Computed values

[DFT (r2SCAN)] La2MnIr4Si3 (space group P-4m2): plasma frequency = 2.23 eV, √⟨v_F²⟩ = 2.49 ×10⁵ m/s, bulk resistivity × electron mean free path = 28.3 ×10⁻¹⁶ Ω m², lowest Drude plasma frequency = 1.79 eV, plasma frequency along the direction where it is highest = 2.42 eV, product of bulk resistivity and mean free path (ρ0λ) along the optimal axis = 25.5 ×10⁻¹⁶ Ω m²
[DFT (r2SCAN)] lanthanum scandium sulfide LaScS2 (space group R3m): occupation n_5d per La atom = 2.2, occupation n_4f per La atom = 0.2, DOS-weighted average of E − EF over occupied La 4f states = -2.86 eV, occupation n_3d per Sc atom = 1.8, DOS-weighted average of E − EF over occupied Sc 3d states = -3.59 eV, occupation n_3p per S atom = 4.6